formula; symmetry; case; functional; result
TaAsSe; Immm, #71; -; PET-MAD-S 1.6 (machine-learned potential); "GH 63.23 GPa; polycrystalline Young's modulus (Hill) 156.8 GPa; ν (Hill average) 0.240; vL (polycrystal) 4.340 km s⁻¹; transverse sound velocity vt of the polycrystalline aggregate 2.539 km s⁻¹; Debye temperature derived from elastic moduli 314.7 K"
UCo5Si3; P4/mmm; +0.75% biaxial strain in the (001) plane; HISS; magnetic moment per atom 0.98 μB per atom
Y2ZnPtO6; C2/m; -; GGA-PBEsol; directionally averaged hole effective mass (harmonic mean) 1.549 m_e
RuRbS₂; C2/c, #15; at 3 GPa; GGA-PBEsol; cell volume per atom 22.6 Å^3/atom
SiTe₂; I4/mcm, #140; -; r²SCAN; cell volume per atom 26.8 Å^3/atom
IrBaRb₂O₄; I4̄m2, #119; using the K₂BaIrO₄ cell parameters; optPBE-vdW; theoretical bandgap 0.30 eV
HfZrLiCuSn4; Pmm2; -; r²SCAN; cell volume per atom 20.2 Å^3/atom
NaClF; I4/mmm; +1.6% biaxial strain in the (110) plane; SCAN0; theoretical bandgap 4.56 eV